{"compound": "interstitial O near the interface of amorphous Al2O3 on amorphous In3GaZn2O8", "system": "1.5 Å into the amorphous Al2O3 from interface 2, bonded to 2 O at charge +2, bonded to 2 Al + 1 Ga at charge -2", "method": "HSE06", "remark": "one site in one model; shallow levels aren't counted; the defect moves or rebonds away from this site; its depth differs with its charge", "equilibrium trap charge state with EF at Ev of a-In₃GaZn₂O₈ [e]": 2, "thermodynamically stable charge state for EF at the a-In₃GaZn₂O₈ CBM [e]": -2}
{"compound": "ordered Hf₀.₅Zr₀.₅O₂", "space_group": "Pc, #7", "system": "tungsten–lanthanum complex (W_Hf–La_Zr), polar orthorhombic phase, Hf and Zr in alternate (001) planes, charge 0, spin 1/2, about C1 symmetry, nucleus: W with 7 O at 1.85 to 2.28 Å, part of the defect and with the most spin", "method": "HSE06", "remark": "transition-metal guests' couplings missed their lab check; much of the isotropic part may be the PAW potential's error; the PAW potential made test molecules' isotropic parts too large; the orbital term is left out, and may be large; the isotropic part lacks core polarization; in a test radical the isotropic part was over 25% off the all-electron value", "A_iso(¹⁸³W) [MHz]": -179}
{"compound": "amorphous Ga-Zn-O with Ga:Zn = 5:1", "system": "hydroxyl's H at interstitial H (charge -1; with two electrons trapped on metals)", "method": "HSE06 on r2SCAN geometries", "remark": "such values missed their lab check, which had only other elements; a learned potential made the glass; some sites may ionize in a larger cell; some sites aren't minima in HSE06; most sites include a lasting rearrangement of the glass", "²H C_Q magnitude (mean of 36 sites) [MHz]": 0.248, "lower end of the range of ²H C_Q magnitudes at 36 sites [MHz]": 0.099, "²H quadrupole coupling e²qQ/h (C_Q), largest magnitude among 36 sites [MHz]": 0.312, "site-to-site variation in the absolute ²H quadrupole coupling constant C_Q (1σ, 36 sites) [MHz]": 0.055, "site-averaged ²H quadrupolar coupling magnitude abs(C_Q) over 20 sites with the host O bonded to 2 Ga [MHz]": 0.253, "²H quadrupole coupling e²qQ/h (C_Q), average magnitude over the 6 sites with the H-bearing O bonded to 2 Ga and 1 Zn [MHz]": 0.211}
{"compound": "amorphous In-Ga-O with In:Ga = 1:2", "system": "O atom (neighbours Ga at 1.77 Å (which has 4 O), In at 2.13 Å (4 O), In at 2.14 Å (6 O); 2.95 Å from the defect) at an O vacancy (charge 0; the missing O was bonded to 3 Ga; nearest metals Ga at 1.5 Å, In at 2.2 Å, Ga at 2.8 Å, Ga at 2.9 Å and Ga at 3.4 Å)", "method": "LAK on r2SCAN geometries", "remark": "such values missed their lab check; a learned potential made the glass", "¹⁷O C_Q [MHz]": 4.06, "electric field gradient asymmetry parameter": 0.74}
{"compound": "low quartz (SiO₂)", "system": "zirconium–zirconium complex (Zr_Si–Zr_Si), spin-polarized, total moment 0 μB at charge state 0 and 1 μB at charge state -1, not the lowest-energy structure but a metastable one at charge state -1", "method": "HSE06", "remark": "the same atoms are lower as another defect; the pair isn't bound at some charges; such values missed their lab check", "relaxation energy in charge state 0, from the equilibrium geometry of charge state -1 [eV]": 1.40}
{"compound": "ZrSi2", "space_group": "Cmcm", "system": "interstitial P, another low site, P takes a site of Si and pushes that atom out, P next to 3 Si and 4 Zr, host Si displaced off the lattice sites, 0.36 Å from the nearest ideal Si site", "method": "r2SCAN", "net Bader charge of phosphorus [e]": -1.32, "Bader atomic volume of phosphorus [Å3]": 19.1}
{"compound": "the gas-phase dissociative ionization e⁻ + InMe3(OMe2) → InMe3⁺ + Me2O + 2 e⁻", "method": "CCSD(T)//ωB97X-D3(BJ)", "remark": "not checked against measurements", "thermodynamic energy threshold E_thr at 0 K [eV]": 8.67}
{"compound": "the reaction CH3OH* → CH3* + OH* on Rh(211) precovered with 1.7 (EtCp) per nm²", "system": "1.78 nm² cell", "method": "optB88-vdW//rev-vdW-DF2", "remark": "not checked against measurements", "ΔE_rxn (species adsorbed separately) [eV]": -0.86}
{"compound": "SiH₃CH₃ adsorption on the Ru/Si-terminated CsCl-type RuSi(110) surface bearing 7.2 Cl per nm²", "system": "surface cell area 0.97 nm²", "method": "RPBE//rev-vdW-DF2", "remark": "the same calculation in rev-vdW-DF2 missed its lab check on clean surfaces; the layer rearranges into a higher form than its reference, and a lower one may exist; it may split as it lands", "change in adsorption energy relative to the clean surface (positive = weaker binding) [eV]": 1.15}
{"compound": "cubic BN", "system": "substitutional zinc on the boron site, charge 0, spin 1/2, about C3v symmetry, nucleus: B with 4 N at 1.53 to 1.57 Å, 1.53 Å from the atom with the most spin, mean of 3 alike", "method": "r2SCAN on HSE06 geometries", "remark": "in a test radical the isotropic part was over 25% off the all-electron value", "a_iso(¹¹B) [MHz]": -15.1, "A_dip(¹¹B) (A∥ = A_iso + 2A_dip) [MHz]": 1.11}
{"compound": "TiB₂/o-Hf₀.₅Zr₀.₅O₂/TiB₂ stack in short circuit ((001)-oriented Pca2_1 film, Ti-terminated (0001) electrodes)", "system": "8 cation planes thick, ordered alloy, AlB2-type TiB2 strained to fit the film, abrupt single-domain model, polarization counted from cubic fluorite, polarized from bottom to top, with one O moved from the film's outermost layer into the electrode at the bottom interface, one per 79 Å², neutral cell", "method": "LDA on r2SCAN+rVV10 geometries", "remark": "the same calculation in r2SCAN+rVV10 missed its lab check; includes a change in the film far from the defect", "O transfer energy from the film into the electrode [eV]": 7.09}
{"compound": "O vacancy near the interface of SiO₂ with the polar basal-plane faces of 4H-SiC, model 3", "system": "0.6 Å into the amorphous SiO2 from interface 2, the C face, (000-1), of 4H-SiC against SiO2, total charge 0, reaction: Si-C + H2O → Si-OH + H-C", "method": "RPBE", "remark": "one path at one site in one model; the bonds that change differ from those named; may include a change elsewhere in the stack; not checked against measurements", "energy of the initial state with respect to the neutral site plus free H₂O [eV]": 0.35, "apparent activation energy relative to the separated neutral site and gas-phase H₂O [eV]": 3.44, "EFS relative to neutral site + H₂O(g) [eV]": 0.26}
{"compound": "Si₃Ge (P-4m2) doped with bismuth to 1.9×10²⁰ cm⁻³ (0.521% of the silicon sites)", "system": "ordered alloy, periodic neutral dopants, site beside 2 Si and 2 Ge, undoped r2SCAN lattice, site symmetry mm2, no SOC", "method": "r2SCAN", "remark": "the same calculation in HSE06 missed its lab check; another form is close in energy, and other methods may prefer it", "free-carrier optical mass for light polarised along c (rigid-band host, equal electron concentration) [m_0]": 0.311, "optical mass tensor component normal to c for undoped host bands rigidly filled to the same electron density [m_0]": 0.581}
{"compound": "amorphous In-Zn oxide (In:Zn = 2:1)", "system": "O atom (bonded to 3 In and 1 Zn; 3.24 Å from the defect) at an O vacancy holding two H (charge +2; as one H on metal and a hydroxyl; the missing O was bonded to 4 In; nearest metals In at 2.1 Å, In at 2.3 Å, In at 2.3 Å, In at 2.7 Å and Zn at 3.7 Å)", "method": "LAK on r2SCAN geometries", "remark": "such values missed their lab check; a learned potential made the glass", "¹⁷O C_Q [MHz]": -1.85}
{"compound": "the reaction NiCl2* + Si(CH3)3* → NiCl* + SiCl(CH3)3* on Ni(111)", "method": "RPBE//rev-vdW-DF2", "remark": "only an estimate, as no saddle converged", "activation barrier from reactants adsorbed at infinite separation [eV]": 1.70}
{"compound": "rutile GeO2", "space_group": "P42/mnm", "system": "W on Ge's site, charge +1, 1 unpaired electron, no free-carrier scattering, 1e20 defects/cm³", "method": "PBEsol (partly with r2SCAN force constants) + T-matrix and Boltzmann transport", "remark": "the same calculation in r2SCAN missed its lab check on dopants that give free carriers; the defect's scattering is probably a little low; leaves out scattering by the defect's spin or reorientation", "κL (⊥ c, 300 K) [W m⁻¹ K⁻¹]": 28.4, "phonon thermal conductivity parallel to the c-axis at T = 300 K [W m⁻¹ K⁻¹]": 46.5}
{"compound": "H₃PO₄-assisted aqueous Si–N bond hydrolysis at SiF₂-NH in the cyclic silicon nitride cluster model SiF₂NH(SiH₂NH)", "system": "3 extra explicit H2O, [etchant] = 1 M, associative pathway", "method": "ωB97M-V/SMD//B3LYP-D4", "remark": "this method missed its lab check", "ΔE_elec of the reactant complex vs. separated reactants [kJ/mol]": -34.0, "electronic energy of the Si–O bond-forming first transition state with respect to the separated reactants [kJ/mol]": -33.4, "electronic energy of the first intermediate (adduct) relative to the separated reactants [kJ/mol]": -40.9, "TS2 electronic energy (3 × H transfer, vs. free reactants) [kJ/mol]": -25.7, "electronic energy of the second intermediate (adduct) relative to the isolated reactants [kJ/mol]": -126.6, "electronic energy of transition state 3, where the silicon–oxygen bond forms, relative to infinitely separated reactants [kJ/mol]": -95.7}
{"compound": "gas-phase dissociation SnCpMe3⁻ (rearranged) → SnCpMe2⁻ + CH3", "method": "ωB97M-V//ωB97X-D3(BJ)", "remark": "not checked against measurements", "energy of dissociation at 0 K [eV]": 0.85}
{"compound": "reaction Al(acac)(CH3)2* → Al(CH3)2* + acac* on Al/Cu-terminated θ-CuAl2(101)", "system": "acac: acetylacetonate", "method": "RPBE//rev-vdW-DF2", "remark": "the barrier may be far too high, as the path may not begin at the reactant's lowest pose; DFT didn't follow the whole path", "Ea,app (from the gas-phase reactant) [eV]": 1.16}
{"compound": "Ru at a Co site of the [001] Σ5 (310) symmetric tilt grain boundary in C1 (CaF2-type) CoSi₂", "system": "Co substitutional site, 1.1 Å off the boundary plane, 1 solute/0.89 nm²", "method": "r2SCAN", "remark": "not checked against measurements", "impurity segregation energy with respect to a substitutional lattice site in bulk CoSi₂ (negative if bound) [eV]": -0.87}
{"compound": "HfSiO₄ in the amorphous state", "system": "reaction Hf-O + CH3OH → Hf-OCH3 + H-O of one molecule with one Hf-O bond, at one representative 2.19 Å Hf–O bond, attacked Hf coordinated by 7 O, leaving O by 1 Si and 2 Hf at 87° and 136° to that bond", "method": "r2SCAN+rVV10", "remark": "this method missed its lab check on reaction energies; a learned potential made the glass; other bonds change too; the search is unsure in glasses with a metal; the attacked bond doesn't fully break", "energy change on reaction, starting from the free gas and the gas-free glass (negative when favoured) [eV]": 0.17}
{"compound": "CH₃CH₂NCH₂ on Al-terminated Ni₂Al₃(101̄1)", "method": "rev-vdW-DF2", "nearest-neighbour C_ads–Al_surf distance [Å]": 2.08, "nearest-neighbour N_ads–Al_surf distance [Å]": 1.98, "longest intra-adsorbate C-N bond length [Å]": 1.51, "length of the C–C bond in the adsorbed state [Å]": 1.52}
{"compound": "monoclinic Ga₂O₃", "system": "hydrogen–calcium complex (Hᵢ–Ca_Ga), Ga site with O coordination number 6 and average bond distance 2.00 Å, supercell moment 1 μB for charge +1, 0 μB for charge 0", "method": "HSE06", "remark": "such values missed their lab check", "1D effective phonon energy ħΩ, charge +1, +1/0 CCD [meV]": 29, "relaxation energy in charge state 0, from the equilibrium geometry of charge state +1 [eV]": 1.31, "Huang–Rhys factor in charge state 0, starting from the geometry of charge state +1": 33, "1D effective phonon energy ħΩ, charge 0, +1/0 CCD [meV]": 35, "emission FWHM at 0 K for electron capture in charge state +1 [eV]": 0.57}
{"compound": "rearranged form of bare monoclinic HfO2(001), then modified (O replaced by S: 8.5 per nm²)", "system": "recoil ejection of Hf from the surface, kick along the outward normal to the Hf atom, which has 2 Hf-O and 4 Hf-S bonds to the surface and lies 1.38 Å below the highest atom, 1.06 nm² cell at 0 K", "method": "r2SCAN molecular dynamics", "remark": "not checked against measurements; may be off, as the trajectory didn't conserve energy well", "estimated residual outward kinetic energy of HfS₂ after escape, for a recoil energy of 14.1 eV [eV]": 0.11}
{"compound": "TiN/o-Hf₀.₅Zr₀.₅O₂/TiN stack in short circuit ((001)-oriented Pca2_1 film, N-terminated (111) electrodes)", "system": "8 cation planes thick, ordered alloy, rock-salt TiN strained to fit the film, abrupt single-domain model, polarization counted from cubic fluorite, with 1/2 O added for each outermost cation at its top interface, polarized away from the top interface, planes counted from the interface that the polarization points away from", "method": "r2SCAN+rVV10", "remark": "not checked against measurements; an electrode reconstructed", "out-of-plane polar displacement of cations relative to anions in cation layer 1 [Å]": 0.23, "out-of-plane polar displacement of cations relative to anions in cation layer 2 [Å]": 0.32, "out-of-plane polar displacement of cations relative to anions in cation layer 3 [Å]": 0.33, "out-of-plane polar displacement of cations relative to anions in cation layer 4 [Å]": 0.34, "out-of-plane polar displacement of cations relative to anions in cation layer 5 [Å]": 0.35, "out-of-plane polar displacement of cations relative to anions in cation layer 6 [Å]": 0.36}
{"compound": "the gas-phase oxidative addition Cu(acac) + H2O → CuH(acac)(OH)", "system": "acac: acetylacetonate", "method": "ωB97X-D3(BJ)", "remark": "a species has a lower, rearranged form", "reaction entropy ΔSr (298 K, 1 bar) [J/(mol K)]": -149.3, "ΔZPVE from reactants to products [kJ/mol]": 3.2}
{"compound": "bare ZrN(100)", "system": "ordered monolayer of the phosphonic acid C8H19O3P (R-PO(OH)2 → RPO3H* + ½ H2, R = octyl), 4.77 molecules per nm², 1 per cell", "method": "rev-vdW-DF2", "remark": "this kind of calculation missed its lab check", "ML thickness (top atom of uncoated substrate to top atom of film, leaving out H) [Å]": 12.4}
{"compound": "heteroepitaxial Si₀.₅Ge₀.₅ on Si(001) constrained to the substrate's in-plane lattice constant", "system": "Ge atom (bonded to 4 Si at 2.39 to 2.40 Å; 3.8 Å from the defect's centre; 0.7 Å into the Si0.5Ge0.5 from the interface) at a Si vacancy (charge -1; spin moment 1 μB; 3.5 Å into the Si0.5Ge0.5 from the interface) in a stack", "method": "PBEsol ΔSCF on HSE06 geometries", "remark": "atoms' shifts narrowly missed their lab check; one small model of the interface", "Ge 2p ΔBE (initial-state part, ref. mean BE inside Si₀.₅Ge₀.₅ without the defect) [eV]": -0.33, "Ge 2p CLS, final-state term (zero at the mean line inside defect-free Si₀.₅Ge₀.₅) [eV]": -0.02}
{"compound": "reaction Ti(CH3CH(CH3)O)4* → Ti(CH3CH(CH3)O)3* + CH3CH(CH3)O* on Si-terminated C54-TiSi2(111) precovered with 8.8 Si per nm²", "system": "surface cell area 1.82 nm²", "method": "r2SCAN+rVV10//rev-vdW-DF2", "remark": "the same calculation in rev-vdW-DF2 missed its lab check on clean surfaces' barriers; the search may have missed a lower arrangement of the layer; the path may rise further; only an estimate, as no saddle converged", "ETS − EIS, with the adsorbed reactant as initial state [eV]": 0.29, "Ea,app (from the gas-phase reactant) [eV]": -1.60}
{"compound": "amorphous In-Zn-O with In:Zn = 1:1", "system": "Zn atom (bonded to 4 O; 3.55 Å from the defect) at an O vacancy holding one H (charge -1; as H on metal; the missing O was bonded to 1 In and 3 Zn; nearest metals Zn at 2.2 Å, Zn at 2.2 Å, Zn at 2.2 Å, In at 2.3 Å and Zn at 2.7 Å)", "method": "r2SCAN", "remark": "such values missed their lab check; a learned potential made the glass; it may ionize in a larger cell; metals trap two of the electrons, and in HSE06 such forms are almost never as stable as charge +1", "⁶⁷Zn quadrupolar coupling constant C_Q [MHz]": -31.5, "electric field gradient asymmetry parameter": 0.24}
{"compound": "amorphous InGaZnO4 (cooled at 270 K/ps)", "system": "O atom (of a hydroxyl; neighbours In at 2.15 Å (which has 5 O), In at 2.19 Å (6 O); H at 0.972 Å; 0.97 Å from the defect) at interstitial H (charge +1; as a hydroxyl; nearest metals Zn at 2.6 Å, In at 2.6 Å, In at 2.7 Å, Ga at 3.4 Å and Ga at 3.4 Å), 1 eV broadening, energy scale calibrated to ZnO's measured peak", "method": "r2SCAN with a full core hole", "remark": "not checked against measurements; a learned potential made the glass", "X-ray absorption cross-section σ at O K-edge peak 1 of 2 [Mb]": 1.49, "maximum cross-section σ_max of O K-edge absorption peak 2 of 2 [Mb]": 0.93}
{"compound": "Re", "space_group": "P6₃/mmc, #194", "system": "Os impurity", "method": "optB86b-vdW on r2SCAN geometries", "remark": "the same calculation in r2SCAN missed its lab check on differences between solutes", "equilibrium activation energy for diffusion by the vacancy mechanism, relative to its most stable site [eV]": 5.51}